DFT results

Formula, Space group, System, Functional, Remark, Highest-frequency Γ mode without LO–TO splitting [1/cm]
SrTiPt2In intermetallic, I-4m2, using the SrTiPt2Al cell parameters, PBEsol, without LO-TO splitting, 240